I4/mmm SrO2(001) on P-3m1 La2O2S(0001) was studied in r2SCAN+rVV10, where its work of separation equals 0.782 J/m², its shortest distance across equals 2.60 Å and its interface dipole equals -0.125 eV. Within r2SCAN+rVV10, cubic Au (111)/cubic Ge (111), coincidence cell 3 (remark: this method failed a lab check: work of separation) is found to have a work of separation of 2.12 J/m². Within HSE06+SOC, InP/In$_{0.3125}$Al$_{0.5}$Ga$_{0.1875}$As, pseudomorphic on In$_{0.3125}$Al$_{0.5}$Ga$_{0.1875}$As(001) is found to have an electron barrier from the first layer into the second of 0.304 eV, a hole barrier from the first layer into the second of -0.133 eV, a computed first layer's gap of 1.41 eV and a computed second layer's gap of 1.58 eV. a Bi$_{2}$Se$_{3}$/MoTe$_{2}$ van der Waals heterostructure was studied in r2SCAN+rVV10 (remark: unreliable, as it has next to no gap), where its binding energy equals 15.6 meV/Å², its spacing equals 3.59 Å and its interface dipole equals 0.149 eV. Within r2SCAN+rVV10, cubic Au (110)/rhombohedral Ba$_{3}$W$_{2}$O$_{9}$ (01$\bar{1}$2) is found to have a shortest distance across of 2.22 Å and an interface dipole of 0.837 eV. cubic NbN (100)/rhombohedral MoS$_{2}$ (0001) was studied in r2SCAN+rVV10, where its shortest distance across equals 2.68 Å and its interface dipole equals -1.45 eV. Within r2SCAN+rVV10, orthorhombic Sr$_{2}$Nb$_{2}$O$_{7}$ (010)/cubic InP (100) is found to have a work of separation of 0.643 J/m², a shortest distance across of 2.24 Å and an interface dipole of -0.643 eV. Within HSE06+SOC, Al$_{x}$Ga$_{1-x}$P (x = 0.4375)/GaAs$_{1-x}$P$_{x}$ (x = 0.5625), pseudomorphic on AlAs$_{0.125}$P$_{0.875}$(001) is found to have an electron barrier from the first layer into the second of 0.346 eV, a hole barrier from the first layer into the second of -0.533 eV, a computed first layer's gap of 2.15 eV and a computed second layer's gap of 1.96 eV. Within r2SCAN+rVV10, orthorhombic GaO$_{2}$H (100)/trigonal SiO$_{2}$ (01$\bar{1}$1) is found to have a work of separation of 0.978 J/m², a shortest distance across of 0.974 Å and an interface dipole of -0.145 eV. cubic TbAs (100)/cubic BaO (100) was studied in r2SCAN+rVV10 (remark: this method failed a lab check: work of separation), where its work of separation equals 0.638 J/m². Within r2SCAN+rVV10 with HSE06 band edges, a SnO/WSTe van der Waals heterostructure is found to have an electron barrier from the lower sheet into the upper of 0.842 eV. cubic LaS (100)/cubic PtP$_{2}$ (100) was studied in r2SCAN+rVV10, where its shortest distance across equals 2.83 Å and its interface dipole equals -3.71 eV.